First-principles data

substitutional S on one Si site 0.4 Å below the Si-terminated ZrSi2(021) surface, axes c < a < b; rev-vdW-DF2; height h of S above the top atoms of the bare surface -0.45 Å; off-centre displacement of the sulfur atom 0.10 Å; shortest S–Si distance 2.61 Å; shortest S–Zr distance 2.78 Å; Bader charge of the sulfur atom -1.02 e; max. host atom displacement 0.12 Å